r2SCAN + harmonic transition-state theory predicts that Hᵢ migration in MoSi₂ (I4/mmm) (tunneling neglected, along the fastest diffusion direction, which lies in the (001) plane) (remark: not checked against measurements) has a log10 diffusivity (m²/s, T = 100 °C) of -11.2, a log10 diffusivity (m²/s, T = 400 °C) of -8.9, a log10 diffusivity (m²/s, T = 800 °C) of -7.8, a diffusion activation energy Q (from the slope of the Arrhenius plot at 400 °C) of 0.38 eV and a log₁₀ of the diffusivity prefactor in m²/s at 400 °C of -6.0.
DD-PBE0 on HSE06 geometries gives the (Ca_Al + Zr_Al) complex in sapphire (Al₂O₃) (charge +2, spin 1, about C1 symmetry, nucleus: Ca with 6 O at 2.06 to 2.37 Å, part of the defect, 4.08 Å from the atom with the most spin) a ⁴³Ca quadrupolar coupling constant CQ of 4.64 MHz and a local spin population from Voronoi analysis of 0.029 electrons.
r2SCAN gives the (O_S + Hᵢ) complex in 2H-MoS₂ (P6₃/mmc) (2H polytype, at the measured lattice, charge 0, Cs symmetry, atom: the defect's O, with 1 H and 3 Mo as neighbours) an on-site IFC along the stiffest principal axis (rest of the lattice fixed) of 53.4 eV/Å², an on-site force constant along the intermediate principal axis (all other atoms fixed) of 12.3 eV/Å² and a minimum principal value of the onsite force-constant tensor Φii (all other atoms clamped) of 8.57 eV/Å².
r2SCAN predicts that a Ga atom (bonded to 5 O; to 4 O without the defect; 3.71 Å from the defect) at interstitial H (charge +1; as a hydroxyl; nearest metals Ga at 2.6 Å, Ga at 2.6 Å, Ga at 2.7 Å, Ga at 3.1 Å and In at 3.3 Å) in amorphous InGaO_x (In/Ga = 1/2) (remark: not checked against measurements; a learned potential made the glass; includes a lasting rearrangement of the glass; without the cell's charged background, about 0.2 eV higher per unit of positive charge; with the core hole its sign may differ) has an initial-state ΔBE(Ga 1s) vs. the Ga mean in the defect-free film of 0.23 eV and a Ga 1s binding energy shift without final-state effects, relative to the same atom in the absence of the defect of 0.03 eV.
HSE06 on r2SCAN geometries gives an O atom (neighbours Zn at 1.87 Å (which has 4 O), Ga at 1.91 Å (3 O), Zn at 2.00 Å (4 O), Zn at 2.14 Å (5 O); 2.58 Å from the defect) at an O vacancy holding one H (charge -1; as H on metal; the missing O was bonded to 1 Ga and 3 Zn; nearest metals Zn at 1.7 Å, Ga at 1.9 Å, Zn at 1.9 Å, Zn at 2.0 Å and Zn at 3.5 Å) in amorphous Ga-Zn oxide (Ga:Zn = 1:2) (remark: such values missed their lab check; a learned potential made the glass; it may ionize in a larger cell; metals trap two of the electrons, and in HSE06 such forms are almost never as stable as charge +1) a ¹⁷O QCC (C_Q) of -3.26 MHz and a η (EFG) of 0.78.
r2SCAN predicts that H interstitial in amorphous In-Ga-Mg-O (In:Ga:Mg = 1:1:1) (defect charge -1, hydroxyl bridging Ga and In via its O, with bonds of 2.01 and 2.18 Å respectively, H to next O 2.44 Å) (remark: a learned potential made the glass; this method's wavenumbers just missed their lab check) has a harmonic O-H stretching frequency of 3819 cm⁻¹, an interatomic distance of the O–H bond of 0.961 Å and a Bader charge on H of 0.55 e.
r2SCAN predicts that an O atom (bonded to 2 In and 1 Ga; 3.08 Å from the defect) at interstitial H (charge +1; as a hydroxyl; nearest metals Ga at 2.4 Å, In at 2.5 Å, In at 2.8 Å, In at 2.9 Å and In at 3.0 Å) in amorphous In-Ga-Zn oxide (In:Ga:Zn = 3:2:1) (remark: not checked against measurements; a learned potential made the glass; without the cell's charged background, about 0.2 eV higher per unit of positive charge; with the core hole its sign may differ) has an initial-state ΔBE(O 1s) vs. the O mean in the defect-free film of -0.19 eV and an O 1s binding energy shift without final-state effects, relative to the same atom in the absence of the defect of 0.12 eV.
HSEsol predicts that the (Li_Zn + Na_Zn) complex in wurtzite ZnO (ground-state configuration in each charge state) (remark: not checked against measurements) has a min eig(Pij), elastic dipole tensor, q = -1, EF − E_VBM = 0 (positive for expansion) of 1.8 eV, an intermediate principal value of the elastic dipole tensor (positive = expansive) for charge state -1, Fermi level at the VBM of 3.0 eV and a highest principal component of the elastic dipole tensor, P_max (charge state -1, Fermi level at the valence band maximum, positive for expansion of the host) of 3.5 eV.